First-principles data

[DFT-PBEsol] YSc2Ga2N5 (Imm2), on the lattice of YSc2In2N5: me* = 0.15 m₀
[WC] AlCu2ScO4 (P-3m1): me* = 0.58 m₀
[DFT-PBEsol] Bi4NO4I (C2/m): me* = 0.22 m₀
[PBE+D3] ordered Ge0.5Si0.5O2 (Cmmm), +0.8% strain applied along the [100] axis: me* = 0.31 m₀
[PBE+D3(BJ)] Al8Se5S3 (P3m1): me* = 0.54 m₀
[PBE+D3] ordered Li4Si0.5Ge0.5O4 (Amm2), +1% strain applied along the [010] axis: me* = 0.63 m₀
[SCAN] ordered Mg0.25Zn0.75O (Amm2): me* = 0.25 m₀
[GLLB-SC] ordered Mg0.5Cd0.5Te (P3m1), under an applied pressure of 2 GPa: me* = 0.15 m₀
[optB88-vdW] W4SSe6Te (Cm), -2.25% biaxial strain in the (100) plane (remark: doubtful): me* = 0.46 m₀
[DFT-PBEsol] ordered CdScAl0.5Ga0.5O4 (Pm), in the unit cell of Mg2Sc2AlGaO8: me* = 0.43 m₀
[optB88-vdW] 3R-RhCuO2, uniaxially strained by +1.6% along [1-100], zero transverse strain (remark: doubtful): me* = 0.56 m₀
[mBJ] Zr2PbBaO6 (P4/mmm) (remark: doubtful): me* = 0.70 m₀